Task: estimate the r2SCAN-D4/SMD//B3LYP-D4 result for Si–O bond cleavage in SiF₃-OSiH₃ (SiO₂ cluster model) by OH⁻ and N(CH₃)₄⁺ in aqueous solution (with 3 extra water molecules treated explicitly, 1 mol L⁻¹ preassembled etchant, via an associative pathway) (remark: this method missed its lab check).
Answer: G(reactant complex) − G(separated reactants) at 25 °C 28.1 kJ/mol, ΔG for forming the first intermediate, an adduct, from the separate reactants at 25 °C -78.0 kJ/mol, Gibbs free energy of TS2 (Si–O bond formation) relative to the separated reactants at 25 °C -44.0 kJ/mol, Gibbs free energy of the second intermediate (adduct) relative to the separated reactants at 25 °C -52.8 kJ/mol, TS3 Gibbs energy vs. free reactants (2 H transfers, 25 °C) -17.8 kJ/mol and Int3 adduct free energy vs. free reactants (25 °C) -29.9 kJ/mol

Task: estimate the ωB97M-V/C-PCM//B3LYP-D4 result for the aqueous cleavage of the Si-O bond of SiF2-O in the ring SiF2O(SiH2O)2 (a cluster model of strained SiO2) by F⁻ (3 added explicit waters, c(etchant) = 1 mol/L, along the associative path) (remark: this method missed its lab check).
Answer: G(reactant complex) − G(separated reactants) at 25 °C 16.7 kJ/mol, ΔG for forming the first intermediate, an adduct, from the separate reactants at 25 °C -6.1 kJ/mol, Gibbs free energy of TS2 (Si–O bond formation) relative to the separated reactants at 25 °C 3.0 kJ/mol, Gibbs free energy of the second intermediate (adduct) relative to the separated reactants at 25 °C -11.8 kJ/mol, G(TS3) − G(separated reactants) at 25 °C for Si–O bond breaking with 3 H transfers 30.3 kJ/mol and product-complex free energy at 25 °C, referenced to the free reactants -33.2 kJ/mol

Task: estimate the r2SCAN-D4/SMD//B3LYP-D4 result for the aqueous cleavage of the Si-F bond of Si(OSiH3)3-F (a cluster model of fluorinated SiO2) by water (helped by NH3) (3 further explicit waters, etchant at 1 mol/L, associative path) (remark: this method missed its lab check).
Answer: G(reactant complex) − G(separated reactants) at 25 °C 28.1 kJ/mol, relative Gibbs energy of TS1 (Si-O formation, 25 °C, separated reactants taken as zero) 45.4 kJ/mol, ΔG for forming the first intermediate, an adduct, from the separate reactants at 25 °C 31.7 kJ/mol, Gibbs free energy of the second intermediate (adduct) relative to the separated reactants at 25 °C 6.6 kJ/mol, relative Gibbs energy of TS3 (Si-F scission, 25 °C, separated reactants = 0) 19.9 kJ/mol and product-complex free energy at 25 °C, referenced to the free reactants -4.0 kJ/mol

Q: What does r2SCAN-D4/SMD//B3LYP-D4 give for Ge–Si bond oxidation by peracetic acid (PAA) in water for the Ge(OSiH₃)(SiH₃)₂-SiH₃ cluster model of SiGe beneath its native oxide (explicit solvation by 3 extra waters, 1 molar etchant, oxidation in more than one elementary step) (remark: this method missed its lab check)?
A: The G(reactant complex) − G(separated reactants) at 25 °C is 19.9 kJ/mol, the G(TS1) − G(separated reactants) for Si–O bond formation with H transfer at 25 °C is 71.3 kJ/mol, the G(intermediate) − G(separated reactants) with the bond still intact at 25 °C is 56.7 kJ/mol, the Gibbs energy of the second transition state relative to the separated reactants (Ge-O forms, Ge-Si breaks, O-O breaks and H transfer, 25 °C) is 46.9 kJ/mol and the product-complex free energy at 25 °C, referenced to the free reactants is -411.9 kJ/mol.

Task: estimate the ωB97M-V/C-PCM//B3LYP-D4 result for Si–O bond cleavage in Si(OH)₃-OSi(OH)₃ (a cluster model of SiO₂) by HF₂⁻ in aqueous solution (1 further explicit water, etchant at 1 mol/L, associative path) (remark: this method missed its lab check; with so few waters the separated reactants lie too high, so the etchant seems too reactive).
Answer: G(reactant complex) − G(separated reactants) at 25 °C -10.9 kJ/mol, relative Gibbs energy of TS1 (Si-F formation, 25 °C, separated reactants taken as zero) 22.9 kJ/mol, ΔG of the adduct intermediate with respect to the separate reactants at 25 °C 12.4 kJ/mol, G_rel of transition state 2 (H transfer and Si–O bond rupture, 25 °C, zero at the isolated reactants) 27.5 kJ/mol and product-complex free energy at 25 °C, referenced to the free reactants -3.0 kJ/mol

Task: estimate the r2SCAN-D4/SMD//B3LYP-D4 result for the Ge wet-etch step modeled by Ge-Ge cleavage of the GeH₂(GeH₃)-GeH₃ cluster with HCl in water (1 M pre-complexed etchant, +3 explicit H2O, direct reaction, no adduct formed) (remark: this method missed its lab check).
Answer: G(reactant complex) − G(separated reactants) at 25 °C 27.7 kJ/mol, transition-state free energy relative to infinitely separated reactants at 25 °C (Ge–Cl bond forms as Ge–Ge bond breaks, with 2 H transfers) 143.5 kJ/mol and product-complex free energy at 25 °C, referenced to the free reactants 31.1 kJ/mol

Task: estimate the LC-ωPBE-D3(BJ)/SMD//B3LYP-D4 result for the wet chemical oxidation of the Si-Si bond of SiH₂(OH)-SiH₂SiH₃ (Si cluster model) with aqueous H₂O₂ (explicit solvation by 3 extra waters, 1 molar etchant, oxidation in more than one elementary step) (remark: this method missed its lab check).
Answer: G(reactant complex) − G(separated reactants) at 25 °C 25.1 kJ/mol, G(TS1) − G(separated reactants) for Si–O bond formation with H transfer at 25 °C 77.8 kJ/mol, ΔG of the adduct intermediate with respect to the separate reactants at 25 °C 77.5 kJ/mol, Gibbs free energy of TS2 (Si–O formation, Si–Si and O–O cleavage, H transfer) relative to the separated reactants at 25 °C 127.9 kJ/mol and product-complex free energy at 25 °C, referenced to the free reactants -492.4 kJ/mol

Task: estimate the PBE0-D3(BJ)/SMD//B3LYP-D4 result for the aqueous Ge–O bond-breaking reaction between H2O and GeF₃-OSiH₃ (a molecular model of the oxide of SiGe) (3 additional explicit water molecules, pure water, associative mechanism) (remark: this method missed its lab check).
Answer: G(reactant complex) − G(separated reactants) at 25 °C 24.2 kJ/mol, ΔG for forming the first intermediate, an adduct, from the separate reactants at 25 °C -31.3 kJ/mol, Gibbs free energy of TS2 (Ge–O bond formation) relative to the separated reactants at 25 °C -16.8 kJ/mol, Gibbs free energy of the second intermediate (adduct) relative to the separated reactants at 25 °C -42.8 kJ/mol, TS3 Gibbs energy vs. free reactants (2 H transfers, 25 °C) -18.2 kJ/mol and Int3 adduct free energy vs. free reactants (25 °C) -24.0 kJ/mol

Task: estimate the LC-ωPBE-D3(BJ)/SMD//B3LYP-D4 result for aqueous-phase Ge–H bond breaking by F⁻ attack on a GeH(GeH₃)F–H cluster representing germanium (3 added explicit waters, c(etchant) = 1 mol/L, along the associative path) (remark: this method missed its lab check).
Answer: G(reactant complex) − G(separated reactants) at 25 °C 39.8 kJ/mol, ΔG of the adduct intermediate with respect to the separate reactants at 25 °C 25.0 kJ/mol, Gibbs energy change from the separated reactants to transition state 2 (Ge–H bond scission accompanied by hydrogen transfer) at 25 °C 171.0 kJ/mol and product-complex free energy at 25 °C, referenced to the free reactants 7.1 kJ/mol

Task: estimate the ωB97M-V/C-PCM//B3LYP-D4 result for the aqueous cleavage of the Si-N bond of Si(NH2)2(OH)-NHSiH3 (a cluster model of silicon nitride) by HF with HCl (3 further explicit waters, etchant at 1 mol/L, its parts already together, associative path) (remark: this method missed its lab check).
Answer: G(reactant complex) − G(separated reactants) at 25 °C -28.0 kJ/mol, relative Gibbs energy of TS1 (Si-F formation, 25 °C, separated reactants taken as zero) -9.7 kJ/mol, ΔG for forming the first intermediate, an adduct, from the separate reactants at 25 °C -109.5 kJ/mol, Gibbs free energy of the second intermediate (adduct) relative to the separated reactants at 25 °C -101.3 kJ/mol, Int3 adduct free energy vs. free reactants (25 °C) -75.9 kJ/mol and free energy of TS4 (2 hydrogen transfers) relative to the isolated reactants at 25 °C -67.3 kJ/mol

Task: estimate the r2SCAN-D4/SMD//B3LYP-D4 result for the aqueous cleavage of the Si-O bond of Si(CH3)3-OSi(OH)3 (a cluster model of a silylated oxide or low-k film) by water (in neat water with 3 additional explicit waters, direct route without adduct formation) (remark: this method missed its lab check).
Answer: G(reactant complex) − G(separated reactants) at 25 °C 2.6 kJ/mol, free energy of activation (ΔG‡) measured from the separate reactants for replacing one Si-O bond by a new Si-O bond with 3 hydrogen transfers at 25 °C 146.2 kJ/mol and product-complex free energy at 25 °C, referenced to the free reactants 17.8 kJ/mol

Task: estimate the r2SCAN-D4/SMD//B3LYP-D4 result for the aqueous cleavage of the Si-O bond of Si(OH)3-OSO2OH (a cluster model of SiO2 in sulfuric acid) by H3PO4 (3 added explicit waters, c(etchant) = 1 mol/L, along the associative path) (remark: this method missed its lab check).
Answer: G(reactant complex) − G(separated reactants) at 25 °C -37.2 kJ/mol, relative Gibbs energy of TS1 (Si-O formation, 25 °C, separated reactants taken as zero) 3.9 kJ/mol, ΔG of the adduct intermediate with respect to the separate reactants at 25 °C -3.8 kJ/mol and product-complex free energy at 25 °C, referenced to the free reactants -41.2 kJ/mol

Q: What does LC-ωPBE-D3(BJ)/SMD//B3LYP-D4 give for the aqueous cleavage of the Si-C bond of Si(OH)3-CH2Cl (a cluster model of a low-k film, as made or after a plasma) by HF (3 added explicit waters, c(etchant) = 1 mol/L, along the associative path) (remark: this method missed its lab check)?
A: The G(reactant complex) − G(separated reactants) at 25 °C is 17.0 kJ/mol, the ΔG‡(TS1) relative to separated reactants (Si–F formation + 2 H transfers, 25 °C) is 58.5 kJ/mol, the ΔG of the adduct intermediate with respect to the separate reactants at 25 °C is 44.1 kJ/mol, the ΔG‡ of TS2 for Si–C cleavage with 2 H transfers at 25 °C, measured from the separated reactants is 161.9 kJ/mol and the product-complex free energy at 25 °C, referenced to the free reactants is -96.7 kJ/mol.

Task: estimate the ωB97M-V/SMD//B3LYP-D4 result for the reaction Sn(OH)₃-OSn(OH)₃ + HO₂⁻ (aq, Sn-O cleavage, anion O-O bond kept, SnO₂ cluster model) (3 additional explicit water molecules, 1 M etchant, pathway in which the metal first binds the incoming group) (remark: this method missed its lab check; includes the metal's uptake of water; the metal may hold too few waters; forms with a further bridge, which can be much lower, were left out).
Answer: G(reactant complex) − G(separated reactants) at 25 °C -107.5 kJ/mol, relative Gibbs energy of TS1 (Sn-O formation, 25 °C, separated reactants taken as zero) -106.9 kJ/mol, free energy of intermediate 1 (bond not yet cleaved, new ligand other than water bound to the metal) at 25 °C with respect to the separated reactants -118.5 kJ/mol, G_rel of the 2nd TS (2 H transfers, T = 25 °C, zero at isolated reactants) -99.0 kJ/mol, ΔG of the second intermediate vs. separated reactants (bond intact, new ligand other than H2O on the metal, 25 °C) -123.2 kJ/mol and relative Gibbs energy of TS3 (Sn-O scission, 25 °C, separated reactants = 0) -85.0 kJ/mol

Task: estimate the PBE0-D3(BJ)/SMD//B3LYP-D4 result for Si–N bond cleavage in Si(NH₂)₃-NHSi(CH₃)₃ (a cluster model of SiCN) by OH⁻ in aqueous solution (3 added explicit waters, c(etchant) = 1 mol/L, along the associative path) (remark: this method missed its lab check).
Answer: G(reactant complex) − G(separated reactants) at 25 °C 24.4 kJ/mol, relative Gibbs energy of TS1 (Si-O formation, 25 °C, separated reactants taken as zero) 76.4 kJ/mol, ΔG for forming the first intermediate, an adduct, from the separate reactants at 25 °C 47.9 kJ/mol, G(TS2) − G(separated reactants) for H transfer at 25 °C 64.3 kJ/mol, Gibbs free energy of the second intermediate (adduct) relative to the separated reactants at 25 °C 50.9 kJ/mol and product-complex free energy at 25 °C, referenced to the free reactants -16.4 kJ/mol

Q: What does r2SCAN-D4/SMD//B3LYP-D4 give for Si-O bond breaking by OH⁻ (aqueous, SiO_xN_y cluster model Si(OSiH₃)₂(NH₂)-OSiH₃) (3 added explicit waters, c(etchant) = 1 mol/L, along the associative path) (remark: this method missed its lab check)?
A: The G(reactant complex) − G(separated reactants) at 25 °C is 33.3 kJ/mol, the relative Gibbs energy of TS1 (Si-O formation, 25 °C, separated reactants taken as zero) is 42.1 kJ/mol, the ΔG of the adduct intermediate with respect to the separate reactants at 25 °C is -3.3 kJ/mol, the ΔG_TS2 relative to the free reactants (Si-O breaking, T = 25 °C) is 22.5 kJ/mol and the product-complex free energy at 25 °C, referenced to the free reactants is -33.3 kJ/mol.

Q: What does PBE0-D3(BJ)/SMD//B3LYP-D4 give for the aqueous cleavage of the Si-Si bond of Si(SiH3)(PH2)(OH)-SiH3 (a cluster model of silicon with phosphorus) by HF2⁻ (3 added explicit waters, c(etchant) = 1 mol/L, along the associative path) (remark: this method missed its lab check)?
A: The G(reactant complex) − G(separated reactants) at 25 °C is 18.4 kJ/mol, the ΔG‡(TS1) relative to separated reactants (Si–F formation + 2 H transfers, 25 °C) is 55.2 kJ/mol, the ΔG of the adduct intermediate with respect to the separate reactants at 25 °C is 41.4 kJ/mol, the G_rel of TS2 (Si–Si scission + 3 H transfers, 25 °C, zero at isolated reactants) is 80.5 kJ/mol and the product-complex free energy at 25 °C, referenced to the free reactants is -64.9 kJ/mol.

Task: estimate the ωB97M-V/C-PCM//B3LYP-D4 result for the aqueous cleavage of the Y-O bond of Y(OH)F(H2O)-OY(OH)2(H2O) (a cluster model of Y2O3) by HCl (3 further explicit waters, etchant at 1 mol/L, its parts already together, a path on which the metal first binds the new group) (remark: this method missed its lab check; includes the metal's uptake of water; the metal may hold too few waters; forms with a further bridge, which can be much lower, were left out).
Answer: G(reactant complex) − G(separated reactants) at 25 °C -147.2 kJ/mol, relative Gibbs energy of TS1 (Y-Cl formation, 25 °C, separated reactants taken as zero) -140.3 kJ/mol, ΔG of the intermediate vs. separated reactants (bond intact, new ligand other than H2O on the metal, 25 °C) -202.6 kJ/mol, ΔG_TS2 relative to the free reactants (Y-O breaking, T = 25 °C) -129.2 kJ/mol and product-complex free energy at 25 °C, referenced to the free reactants -137.3 kJ/mol

Q: What does PBE0-D3(BJ)/SMD//B3LYP-D4 give for hydrolytic cleavage of the germanium–tellurium bond of the GeTe model compound GeH₂(OH)-TeGeH₃ by H2O in an aqueous medium (in neat water with 3 additional explicit waters, direct route without adduct formation) (remark: this method missed its lab check)?
A: The G(reactant complex) − G(separated reactants) at 25 °C is 8.5 kJ/mol, the Gibbs free energy of the transition state (Ge–O formation, Ge–Te cleavage and H transfer) relative to the separated reactants at 25 °C is 60.8 kJ/mol and the product-complex free energy at 25 °C, referenced to the free reactants is 47.3 kJ/mol.

Q: What does ωB97M-V/C-PCM//B3LYP-D4 give for the aqueous cleavage of the Ge-N bond of Ge(OH)3-NH2 (a cluster model of the oxidised surface of a nitride of Ge) by HF with H3O⁺ (3 further explicit waters, etchant at 1 mol/L, its parts already together, associative path) (remark: this method missed its lab check)?
A: The G(reactant complex) − G(separated reactants) at 25 °C is -5.2 kJ/mol, the ΔG of the adduct intermediate with respect to the separate reactants at 25 °C is -62.0 kJ/mol, the ΔG_TS2 relative to the free reactants (Ge-N breaking, T = 25 °C) is -4.9 kJ/mol and the product-complex free energy at 25 °C, referenced to the free reactants is -84.3 kJ/mol.

Q: What does PBE0-D3(BJ)/SMD//B3LYP-D4 give for Ge–O bond cleavage in Ge(OH)₃-OGeH₃ (a cluster model of GeO₂) by H₃PO₄ in aqueous solution (3 added explicit waters, c(etchant) = 1 mol/L, along the associative path) (remark: this method missed its lab check)?
A: The G(reactant complex) − G(separated reactants) at 25 °C is 9.8 kJ/mol, the relative Gibbs energy of TS1 (Ge-O formation, 25 °C, separated reactants taken as zero) is 27.5 kJ/mol, the ΔG for forming the first intermediate, an adduct, from the separate reactants at 25 °C is 18.5 kJ/mol, the G(TS2) − G(separated reactants) for H transfer at 25 °C is 20.5 kJ/mol, the Gibbs free energy of the second intermediate (adduct) relative to the separated reactants at 25 °C is 26.2 kJ/mol and the relative Gibbs energy of TS3 (Ge-O scission, 25 °C, separated reactants = 0) is 35.4 kJ/mol.

Q: What does ωB97M-V/C-PCM//B3LYP-D4 give for the aqueous cleavage of the Si-H bond of Si(SiH3)(NH2)(OH)-H (a cluster model of silicon with nitrogen) by OH⁻ (3 added explicit waters, c(etchant) = 1 mol/L, along the associative path) (remark: this method missed its lab check)?
A: The G(reactant complex) − G(separated reactants) at 25 °C is -4.7 kJ/mol, the G(TS1) − G(separated reactants) for Si–O bond formation with H transfer at 25 °C is 37.7 kJ/mol, the ΔG of the adduct intermediate with respect to the separate reactants at 25 °C is 13.0 kJ/mol, the TS2 free energy referenced to the infinitely separated reactants (Si–H bond rupture and 2-fold H transfer, 25 °C) is 30.6 kJ/mol and the product-complex free energy at 25 °C, referenced to the free reactants is -86.9 kJ/mol.

Task: estimate the r2SCAN-D4/SMD//B3LYP-D4 result for the aqueous cleavage of the Al-N bond of [Al(OH)3-NH2]⁻ (a cluster model of AlN in an alkali) by H2O2 (keeping its O-O bond) (3 additional explicit water molecules, 1 M etchant, pathway in which the metal first binds the incoming group) (remark: this method missed its lab check; includes the metal's uptake of water; the metal may hold too few waters).
Answer: G(reactant complex) − G(separated reactants) at 25 °C -70.1 kJ/mol, relative Gibbs energy of TS1 (Al-O formation, 25 °C, separated reactants taken as zero) -30.0 kJ/mol, ΔG of the intermediate vs. separated reactants (bond intact, new ligand other than H2O on the metal, 25 °C) -72.9 kJ/mol, ΔG_TS2 relative to the free reactants (Al-N breaking, T = 25 °C) -55.2 kJ/mol and product-complex free energy at 25 °C, referenced to the free reactants -78.2 kJ/mol

Q: What does ωB97M-V/SMD//B3LYP-D4 give for the aqueous cleavage of the Ga-As bond of Ga(OH)2(H2O)-AsH2 (a cluster model of GaAs) by HCl (3 further explicit waters, etchant at 1 mol/L, its parts already together, direct path with no adduct) (remark: this method missed its lab check; includes the metal's uptake of water; the metal may hold too few waters)?
A: The G(reactant complex) − G(separated reactants) at 25 °C is -30.0 kJ/mol, the Gibbs energy at 25 °C of the hydrogen-transfer transition state TS1 with respect to the infinitely separated reactants is 36.3 kJ/mol, the Gibbs energy of the reaction intermediate referenced to the infinitely separated reactants (bond still intact, nothing newly coordinated to the metal except water, 25 °C) is 5.1 kJ/mol, the Gibbs energy of the second transition state relative to the separated reactants (Ga-Cl forms and Ga-As breaks, 25 °C) is 7.8 kJ/mol and the product-complex free energy at 25 °C, referenced to the free reactants is -38.3 kJ/mol.

Task: estimate the ωB97M-V/SMD//B3LYP-D4 result for Sn–O bond cleavage in Sn(OH)₃-OSn(OH)₃ (a cluster model of SnO₂) by OH⁻ in aqueous solution (3 additional explicit water molecules, 1 M etchant, hydrolysis) (remark: this method missed its lab check; includes the metal's uptake of water; the metal may hold too few waters; forms with a further bridge, which can be much lower, were left out).
Answer: G(reactant complex) − G(separated reactants) at 25 °C -133.4 kJ/mol, free energy barrier to Sn–O bond breaking measured from the isolated reactants at 25 °C -89.5 kJ/mol and product-complex free energy at 25 °C, referenced to the free reactants -95.4 kJ/mol

Q: What does PBE0-D3(BJ)/SMD//B3LYP-D4 give for Si–C bond cleavage in the SiC or SiCO cluster model Si(OH)₃-CH(SiH₃)₂ by HF₂⁻ in aqueous solution (3 added explicit waters, c(etchant) = 1 mol/L, along the associative path) (remark: this method missed its lab check)?
A: The G(reactant complex) − G(separated reactants) at 25 °C is 6.2 kJ/mol, the relative Gibbs energy of TS1 (Si-F formation, 25 °C, separated reactants taken as zero) is 60.9 kJ/mol, the ΔG of the adduct intermediate with respect to the separate reactants at 25 °C is 41.5 kJ/mol, the Gibbs energy at 25 °C of the second transition state, where the Si–C bond is cleaved and hydrogen is transferred, referenced to infinitely separated reactants is 117.0 kJ/mol and the product-complex free energy at 25 °C, referenced to the free reactants is -73.1 kJ/mol.

Q: What does PBE0-D3(BJ)/SMD//B3LYP-D4 give for the reaction in water of the OH⁻ anion with the silicon nitride model compound Si(NH₂)₂F-NHSiH₃ to break the Si–N bond (3 added explicit waters, c(etchant) = 1 mol/L, along the associative path) (remark: this method missed its lab check)?
A: The G(reactant complex) − G(separated reactants) at 25 °C is 25.9 kJ/mol, the relative Gibbs energy of TS1 (Si-O formation, 25 °C, separated reactants taken as zero) is 53.9 kJ/mol, the ΔG for forming the first intermediate, an adduct, from the separate reactants at 25 °C is -2.3 kJ/mol, the G(TS2) − G(separated reactants) for H transfer at 25 °C is 30.2 kJ/mol, the Gibbs free energy of the second intermediate (adduct) relative to the separated reactants at 25 °C is 28.0 kJ/mol and the G(TS3, Si-N breaking + H transfer) − G(separated reactants) at 25 °C is 29.1 kJ/mol.

Q: What does ωB97M-V/SMD//B3LYP-D4 give for the oxidation of the In–P bond in the InP cluster model InCl₂(H₂O)-PH₂ by Br₂ in aqueous solution (explicit solvation by 3 extra waters, 1 molar etchant, oxidation in more than one elementary step) (remark: this method missed its lab check; includes the metal's uptake of water; the metal may hold too few waters)?
A: The G(reactant complex) − G(separated reactants) at 25 °C is 17.0 kJ/mol, the Gibbs energy of the intermediate relative to the separated reactants (with the bond whole and no new group other than water on the metal after the oxidant has split, 25 °C) is -161.2 kJ/mol and the product-complex free energy at 25 °C, referenced to the free reactants is -226.8 kJ/mol.

Q: What does ωB97M-V/SMD//B3LYP-D4 give for the aqueous cleavage of the Si-O bond of Si(OH)-O at a corner of the prism Si6O9, on the edge between its two triangles, whose other corners bear H (a cluster model of SiO2) by HF2⁻ (3 added explicit waters, c(etchant) = 1 mol/L, along the associative path) (remark: this method missed its lab check)?
A: The G(reactant complex) − G(separated reactants) at 25 °C is 14.9 kJ/mol, the relative Gibbs energy of TS1 (Si-F formation, 25 °C, separated reactants taken as zero) is 37.5 kJ/mol, the ΔG for forming the first intermediate, an adduct, from the separate reactants at 25 °C is 19.0 kJ/mol, the free energy of the second transition state (Si–F bond formation and hydrogen transfer) with respect to the isolated reactants at 25 °C is 52.6 kJ/mol, the Gibbs free energy of the second intermediate (adduct) relative to the separated reactants at 25 °C is 46.5 kJ/mol and the product-complex free energy at 25 °C, referenced to the free reactants is 7.7 kJ/mol.

Task: estimate the r2SCAN-D4/SMD//B3LYP-D4 result for the aqueous oxidation of the Si-Si bond of SiH2(OH)-SiH2CH3 (a cluster model of carbon-doped silicon) by H2O2 (3 further explicit waters, etchant at 1 mol/L, multistep oxidation) (remark: this method missed its lab check).
Answer: G(reactant complex) − G(separated reactants) at 25 °C 19.0 kJ/mol, ΔG‡(TS1) relative to separated reactants (Si–O formation + 2 H transfers, 25 °C) 65.7 kJ/mol, ΔG of the adduct intermediate with respect to the separate reactants at 25 °C 67.9 kJ/mol, Gibbs free energy of TS2 (Si–O formation, Si–Si and O–O cleavage, H transfer) relative to the separated reactants at 25 °C 63.5 kJ/mol and product-complex free energy at 25 °C, referenced to the free reactants -523.2 kJ/mol

Q: What does r2SCAN-D4/SMD//B3LYP-D4 give for Al–N bond cleavage in Al(OH)₂(H₂O)-NHAl(OH)₂(H₂O) (a cluster model of AlN) by HBr in aqueous solution (1 M pre-complexed etchant, +3 explicit H2O, direct reaction, no adduct formed) (remark: this method missed its lab check; includes the metal's uptake of water; the metal may hold too few waters; forms with a further bridge, which can be much lower, were left out)?
A: The G(reactant complex) − G(separated reactants) at 25 °C is -37.3 kJ/mol, the ΔG‡ relative to separated reactants (Al-Br forming, Al-N breaking, 25 °C) is 31.9 kJ/mol and the product-complex free energy at 25 °C, referenced to the free reactants is -56.5 kJ/mol.

Q: What does PBE0-D3(BJ)/SMD//B3LYP-D4 give for the aqueous cleavage of the Si-O bond of Si(C3H7)(OH)2-OSiH3 (a cluster model of a low-k film or a silane's monolayer) by F⁻ (3 further explicit waters, etchant at 1 mol/L, associative path) (remark: this method missed its lab check)?
A: The G(reactant complex) − G(separated reactants) at 25 °C is 20.2 kJ/mol, the relative Gibbs energy of TS1 (Si-F formation, 25 °C, separated reactants taken as zero) is 66.1 kJ/mol, the ΔG of the adduct intermediate with respect to the separate reactants at 25 °C is 52.2 kJ/mol, the ΔG_TS2 relative to the free reactants (Si-O breaking, T = 25 °C) is 70.7 kJ/mol and the product-complex free energy at 25 °C, referenced to the free reactants is 30.1 kJ/mol.